Calculated properties

Q: What does r²SCAN give for Ca$_{2}$Al$_{6}$O$_{11}$ [C2/m]?
A: The bulk modulus B$_{0}$ is 178 GPa.

Q: What does r²SCAN give for CeCoSn$_{2}$ [P2$_{1}$/m]?
A: The magnetic moment is 0.00 μ_B/atom.